Hf on In's site near the interface of amorphous HfO2 on amorphous In2O3, 3.0 Å into the amorphous In2O3 from interface 1, at a site bonded to 6 O by HSE06 (remark: one site in one model) → total spin magnetisation in charge state +1 0.00 μB, nearest-neighbor distance of the Hf atom, to O, charge state +1 2.035 Å, IAO partial charge on Hf (charge state +1) 1.62 e
interstitial H near the interface of amorphous Y2O3 on amorphous SiO2, 3.8 Å into the amorphous Y2O3 from interface 1, bonded to 1 O at charge +2, bonded to 3 Y at charge -1 by HSE06 (remark: one site in one model; the H stays a proton, with its electrons on the stack's own atoms) → total spin magnetisation in charge state 0 1 μB, nearest-neighbor distance of the H atom, to O, charge state 0 1.009 Å, IAO partial charge on H (charge state 0) 0.34 e, largest Hirshfeld-projected spin on any one atom, an Y atom, charge state 0 0.23 μB
interstitial oxygen close to the interface between HfO$_{2}$ and GaN(0001), 3.3 Å into the GaN from interface 1, the Ga face, (0001), of GaN against HfO2, bonded to 4 Ga at charge +2, bonded to 2 Ga + 1 N at charge 0 by HSE06 (remark: one site in one model; the defect moves or rebonds away from this site) → total spin magnetisation in charge state +2 2 μB, nearest-neighbor distance of the O atom, to Ga, charge state +2 1.964 Å, IAO partial charge on O (charge state +2) -0.70 e, largest Hirshfeld-projected spin on any one atom, an N atom, charge state +2 0.77 μB
V_N near the SiO$_{2}$/Al$_{0.25}$Ga$_{0.75}$N interface on the polar faces of Al$_{0.25}$Ga$_{0.75}$N, 5.9 Å inside Al$_{0.25}$Ga$_{0.75}$N from its N-polar (000$\bar{1}$) interface with SiO$_{2}$ (interface 2), bonded to 2 Al and 2 Ga by HSE06 (remark: one site in one model) → total spin magnetisation in charge state +2 1 μB, minimum Al-Ga distance across the vacancy (q = +2) 3.48 Å, largest Hirshfeld-projected spin on any one atom, an Ga atom, charge state +2 0.21 μB